First-principles data

ferroelectric Pca2_1 HfO2(111) film sandwiched between Ru(0001) electrodes under short-circuit conditions, 6 cation planes thick, hcp Ru strained to fit the film, abrupt single-domain model, polarization counted from cubic fluorite, with 1 O removed for each outermost cation at its top interface, polarized away from the top interface / r²SCAN+rVV10 (remark: not checked against measurements; includes any change in the interface's reconstruction) / energy change from the stoichiometric interface (relative to O2 at 0 K, uncorrected): 4.26 eV per O removed